Compound  Space group  System  Theory  Remark  Result
bixbyite In2O3  Ia-3  Cr on In's site, charge +1, spin 1, on the In site with 6 O at a mean 2.19 Å, about C2 symmetry, nucleus: In with 6 O at 2.13 to 2.26 Å, 3.33 Å from the atom with the most spin, mean of 2 alike  PBEsol on HSE06 geometries  the sign means little, as η is near 1  NQCC of ¹¹⁵In 93.5 MHz
GaInO4Zn  P2/m  (W_In–V_In) defect complex, Ga and Zn ordered in rows, charge +1, spin 1/2, on the In site with 6 O at a mean 2.19 Å and the In site with 6 O at a mean 2.19 Å, about C1 symmetry, nucleus: In with 6 O at 2.09 to 2.28 Å, 2.23 Å from the atom with the most spin  PBEsol on HSE06 geometries  -  NQCC of ¹¹⁵In 138 MHz; local spin population from Voronoi analysis -0.005 electrons